Computed values

The S 2p3/2 core level of wurtzite-stannite Cu2HgSiS4 was studied in HSE06, where its binding energy from the valence band top equals 161.33 eV. The Ca 2p3/2 core level of orthorhombic CaV2O5 (#59) was studied in r2SCAN+U, where its binding energy from the valence band top equals 347.81 eV. The Pt 4f core level of trigonal TlPt2Se3 (#164) (reference: platinum, in space group 225) was studied in r2SCAN, where its binding energy from the valence band top equals 72.03 eV, its binding energy shift equals 0.96 eV, its initial state part of the shift equals -0.05 eV and its screening part of the shift equals 1.02 eV. The Sn 3d core level of β-SnSe (reference: white tin, in space group 141) was studied in r2SCAN, where its binding energy from the valence band top equals 485.63 eV, its binding energy shift equals 0.73 eV, its initial state part of the shift equals 0.07 eV and its screening part of the shift equals 0.66 eV. The S 2p3/2 core level of cubic ZrOS was studied in HSE06, where its binding energy from the valence band top equals 159.36 eV. The W 4f7/2 core level of double perovskite Ca3WO6 was studied in HSE06, where its binding energy from the valence band top equals 32.48 eV. The P 2p core level of chalcopyrite-type CuPN2 (reference: CoP, in space group 62) was studied in r2SCAN, where its binding energy from the valence band top equals 132.95 eV, its binding energy shift equals 3.45 eV, its initial state part of the shift equals 1.93 eV and its screening part of the shift equals 1.52 eV. The Hf 4f7/2 core level of HfZrO4 (P-4m2) was studied in HSE06, where its binding energy from the valence band top equals 13.51 eV.